{"formula": "Co7PdSi8", "sg": "P-1", "case": "no spin", "xc": "DFT-r2SCAN", "formation energy [eV/atom]": -0.39}
{"formula": "monoclinic Sn3SbSe6", "sg": "P21/m", "xc": "r2SCAN+rVV10", "density [g/cm³]": 5.79, "energy above competing phases [meV/atom]": 32, "cohesive energy [eV/atom]": 3.32, "states at Fermi level [per eV per atom]": 0.29}
{"formula": "Heusler InAu2Sc", "case": "(211) surface", "xc": "DFT-r2SCAN", "surface energy [J/m2]": 1.12}
{"formula": "orthorhombic MgSeO3", "sg": "Pnma", "case": "(001) surface", "xc": "DFT-r2SCAN", "ionization energy [eV]": 6.68}
{"formula": "L12 CoNi3", "sg": "Pm-3m", "xc": "DFT-r2SCAN", "formation energy [eV/atom]": 0.02}
{"formula": "rhombohedral MgPbO3", "sg": "R3c", "xc": "DFT-r2SCAN", "formation energy [eV/atom]": -1.79}
{"formula": "1T-TiSe2", "xc": "r2SCAN+rVV10", "exfoliation energy [meV/Å²]": 21.8}
{"formula": "tetragonal GaNi4Y2Ge3", "sg": "P4mm", "xc": "r2SCAN+rVV10", "density [g/cm³]": 7.36, "energy above competing phases [meV/atom]": 32, "cohesive energy [eV/atom]": 5.05, "states at Fermi level [per eV per atom]": 0.64}
{"formula": "monoclinic VMn2O5", "sg": "C2/c", "xc": "r2SCAN+rVV10", "largest atomic moment [μB]": 3.94, "magnetisation [T]": 0.00, "lead of parallel spins over the best other order [meV per magnetic atom]": -40}
{"formula": "Ba2Si5N8", "sg": "Pmn21", "xc": "r2SCAN+U ΔSCF, scaled to measurement", "estimated energy of Ce³⁺'s lowest 4f-5d absorption [eV]": 2.78}
{"formula": "triclinic PdNi7Si8", "sg": "P-1", "case": "(1-11) surface, spin polarization neglected", "xc": "DFT-PBEsol", "surface energy [J/m2]": 1.84}
{"formula": "orthorhombic FeZrSi", "sg": "Pnma", "xc": "r2SCAN+rVV10", "volume [Å³/atom]": 15.3}
{"formula": "orthorhombic CuK2F4", "sg": "Cmce", "experiment": "CuK2F4 (tetragonal): shear modulus = 20.28 GPa (298 K, Hill average of single-crystal constants, Brillouin scattering)", "xc": "r2SCAN+U+rVV10", "shear modulus [GPa]": 21, "Young's modulus [GPa]": 55}
{"formula": "BaPr2PdO5", "sg": "P4/mbm", "xc": "G₀W₀@r2SCAN", "remark": "4f levels left out", "least direct gap by G0W0 from r2SCAN [eV]": 4.24, "excess of the least direct gap over the band gap by G0W0 from r2SCAN [eV]": 0.02}
{"formula": "In12IrV3O28", "sg": "Cm", "xc": "DFT-r2SCAN", "volume [Å³/atom]": 12.0}
{"formula": "trigonal Bi2La3S", "sg": "P-3m1", "xc": "DFT-r2SCAN", "bulk modulus [GPa]": 59}